Simulation summary

Calculations on the carbon-gallium pair (C_O–Ga_Al) in corundum (alumina) (charge +1, spin 1/2, about C1 symmetry, nucleus: O with 1 C at 1.52 Å and 3 Al at 1.86 to 2.08 Å, 1.52 Å from the atom with the most spin) with HSE06 (remark: this charge is never the stable one) yield an oxygen-17 hyperfine interaction tensor eigenvalue closest to zero of 2.07 MHz, a ¹⁷O HFC principal value Aii (second largest in magnitude) of 5.04 MHz, an oxygen-17 hyperfine interaction tensor eigenvalue farthest from zero of -20.9 MHz and a core-polarisation term of the isotropic ¹⁷O HFCC of 4.24 MHz. Calculations on the nitrogen-strontium pair (N_O–Sr_Zr) in monoclinic zirconia (charge +2, spin 1/2, on the O site with 3 Zr at a mean 2.09 Å, about C1 symmetry, nucleus: O with 4 Zr at 2.13 to 2.28 Å, 2.55 Å from the atom with the most spin) with HSE06 yield an oxygen-17 hyperfine interaction tensor eigenvalue closest to zero of -6.02 MHz, a ¹⁷O HFC principal value Aii (second largest in magnitude) of -6.08 MHz, an oxygen-17 hyperfine interaction tensor eigenvalue farthest from zero of -15.8 MHz and a core-polarisation term of the isotropic ¹⁷O HFCC of 2.33 MHz. With HSE06, we obtain for the carbon-tantalum pair (C_O–Ta_Hf) in polar orthorhombic hafnium oxide (space group #29) (charge 0, spin 1/2, on the O site with 3 Hf at a mean 2.10 Å, about C1 symmetry, nucleus: O with 4 Hf at 2.13 to 2.25 Å, 2.83 Å from the atom with the most spin) (remark: this charge is never the stable one; the electron may be partly the host's own) an oxygen-17 hyperfine interaction tensor eigenvalue closest to zero of -7.41 MHz, a ¹⁷O HFC principal value Aii (second largest in magnitude) of -7.48 MHz, an oxygen-17 hyperfine interaction tensor eigenvalue farthest from zero of -17.9 MHz and a core-polarisation term of the isotropic ¹⁷O HFCC of 2.58 MHz.